At the DFT (r2SCAN) level, Ta5AgIn4 [No. 123] (on the lattice of Hf5AgIn4) shows a mean nearest-neighbour distance of 3.055 Å and a ⟨d⟩ from the Ta site to its 12 NNs of 3.090 Å. At the CHGNet 0.3.0 (machine-learned potential) level, Li2NiPbO4 [No. 10] shows a volume of 11 Å³ per atom.